compound & case & theory & remark & minimum bond distance r$_{min}$(Mo–Mo) [Å] & longest Mo-Mo bond distance [Å] & interatomic distance of the Mo-Ti bond (substrate to adsorbate) [Å] & interatomic distance of the Mo-I bond (substrate to adsorbate) [Å] \\
\hline
pristine Mo(110) & surface Mo atom (bonded to 10 Mo, and to Ti and I of the adsorbate; level with the adsorbate-free surface's top heavy atom; one of 4 alike) beside reacted TiI4 (split into I3Ti (on Mo) and I (on Mo)), coverage 0.89 per nm² & r²SCAN+rVV10 & other products may be lower & 2.65 & 3.17 & 2.57 & 2.81 \\